orthorhombic SrAg₂ (space group Imma), +2% biaxial strain in the (001) plane | DFT (r2SCAN) | density of states N(E) averaged over approximately E_F ± 0.2 eV: 0.367 states/eV per atom
monoclinic VPtSe₄ (space group P2/m) | DFT-PBE | density of states N(E) averaged over approximately E_F ± 0.2 eV: 0.497 states/eV per atom | spin polarisation near the Fermi level: 59.89 % | largest atomic spin magnetic moment: 1.283 μ_B
L11 NiCu (space group R3̄m), -0.8% uniaxial strain along [1-100] | WC (remark: doubtful) | density of states N(E) averaged over approximately E_F ± 0.2 eV: 0.808 states/eV per atom
Al3P2As (space group P-3m1) | WC | density of states N(E) averaged over approximately E_F ± 0.2 eV: 0.304 states/eV per atom